| crystal | symmetry | system | theory | remark | carbon-13 contact hyperfine coupling [MHz] | dipolar part of the ¹³C hyperfine interaction, (A∥ − A_iso)/2 [MHz] | atomic spin population (Voronoi partitioning) [electrons] |
|---|---|---|---|---|---|---|---|
| diamond (C) | - | (C_i + Mg_C) complex, charge -1, spin 1/2, about Cs symmetry, nucleus: C with 4 C at 1.49 to 1.56 Å, 2.25 Å from the atom with the most spin, mean of 2 alike | DD-PBE0 on HSE06 geometries | - | 33.3 | 3.69 | 0.030 |
| 3C-SiC | No. 216 | (H_i + P_Si) complex, 3C polytype, charge +1, spin 1/2, about C3v symmetry, nucleus: C with 1 P at 1.77 Å and 3 Si at 1.92 Å, 1.77 Å from the atom with the most spin, mean of 3 alike | DD-PBE0 on HSE06 geometries | this charge is never the stable one | 11.1 | 4.36 | 0.041 |